First-principles data

Formula; Case; Functional; Remark; Result
electron-induced dipolar dissociation of gaseous MoO₂(NH₂)₂ into MoO₂(NH₂)⁺ and NH₂⁻; -; ωB97M-V//ωB97X-D3(BJ); not checked against measurements; thermochemical threshold energy at 0 K 11.66 eV
bare (001) surface of C54-TiSi₂; C atom (bonded to 3 H and C) of intact adsorbed C2H6, surface coverage 0.64 nm⁻²; r²SCAN ΔSCF on r²SCAN+rVV10 geometries; "its lab check passed, but had no case like this; the thin slab distorts; the surface is metastable, as it has a lower form"; core-level C 1s binding energy (from the Fermi level, calibrated to one measured line) 285.58 eV
β-Si3N4(0001) with 6.0 NH2 and 6.0 NH per nm²; "band of the N-H stretch of NH bonded to two Si (the lower in wavenumber of 2 such; one mode per cell) at the reacting site after the step N-H* + Hf(OMe)4 → N-Hf(OMe)3* + MeOH, 1.5 nm² cell"; rev-vdW-DF2; the product may have lower forms; mean length of the stretching bonds 1.025 Å
amorphous indium-gallium oxide (3:1 In:Ga); "O atom (bonded to 1 In and 2 Ga; 3.98 Å from the defect) at an O vacancy (charge +2; the missing O was bonded to 4 In and 1 Ga; nearest metals Ga at 2.2 Å, In at 2.2 Å, In at 2.4 Å, In at 2.5 Å and In at 2.6 Å)"; r²SCAN; "not checked against measurements; a learned potential made the glass; includes a lasting rearrangement of the glass; without the cell's charged background, about 0.2 eV higher per unit of positive charge; with the core hole its sign may differ"; "initial-state O 1s binding-energy shift (relative to its element's mean in the defect-free film) 0.67 eV; initial-state O 1s binding-energy shift (relative to the same atom without the defect) 0.31 eV"
gas-phase dissociative ionization e⁻ + MoOCl(NEt2) → MoOCl + NEt2⁺ (rearranged) + 2 e⁻; -; PBE0-D3(BJ)//ωB97X-D3(BJ); "not checked against measurements; a ground state's spin is unsure"; thermochemical threshold energy at 0 K 8.47 eV
one Cd atom on free-standing monolayer 1H-WSe2 with two Se vacancies, one in each face and as close as they can be; -; rev-vdW-DF2 on r²SCAN+rVV10 geometries; not checked against measurements; barrier to pass through the sheet from where it lands 3.19 eV
rearranged configuration of F-bearing a-Al₂O₃ after HF adsorption at 7.2 molecules/nm²; removal of one surface atom as H2O(g), 1.11 nm² supercell; rev-vdW-DF2//r²SCAN+rVV10; "not checked against measurements; a rebuilt layer, which a real surface needn't reach; an upper bound; one patch of a glass that a learned potential made"; removal energy (at the easiest site found, with any ligands taken from the surface) 1.13 eV
N-for-O substitution in the W(110)/a-Al₂O₃/W(110) stack (excess O: 6.2 nm⁻²); 3-fold Al-coordinated site in a-Al₂O₃, 8.8 Å from the electrode's outermost plane at interface 1, 8.8×10¹³ cm⁻²; r²SCAN; "one site in one model; includes another atom's leaving its site; includes a wider rearrangement of the stack; a lone defect's would differ; not checked against measurements"; formation energy at the electrode's Fermi level (against N2 molecules and O2 molecules) 3.33 eV
elementary step WO₂Br* + * → WOBr* + O* on W(110); -; optB88-vdW//rev-vdW-DF2; this method puts whole depositions too far uphill; reaction energy (each species adsorbed separately) -0.92 eV
Zn(N(CH3)2)(C2H5) adsorbed on Mo(110); -; r²SCAN+rVV10//rev-vdW-DF2; the same calculation in rev-vdW-DF2 missed its lab check; "adsorption energy (negative if bound) -2.98 eV; formation energy (against Zn(s), CH4(g), NH3(g) and H2(g)) 2.09 eV"
attack of aqueous HO₂⁻ on the Si model cluster SiH(SiH₃)₂-SiH₃ that splits the Si–Si bond while preserving the anion's O–O linkage; microsolvated by 3 extra waters, 1 mol/L etchant, associative route; ωB97M-V/SMD//B3LYP-D4; this method missed its lab check; "gas-phase electronic part of the Gibbs energy barrier at 25 °C -62.7 kJ/mol; continuum solvation part of the Gibbs energy barrier at 25 °C 89.9 kJ/mol; zero-point part of the Gibbs energy barrier at 25 °C 2.9 kJ/mol; thermal enthalpy part of the Gibbs energy barrier at 25 °C 0.5 kJ/mol; entropic (-TΔS) part of the Gibbs energy barrier at 25 °C 53.1 kJ/mol"
S(OH)⁻ formation by electron attachment to gas-phase SO(OH) with loss of a neutral oxygen atom; -; ωB97M-V//ωB97X-D3(BJ); not checked against measurements; thermochemical threshold energy at 0 K 3.37 eV